DFT results

r²SCAN-L run on HfNi in Cmcm, constrained to the HfPd lattice finished: calculated E_gap = 0.0 eV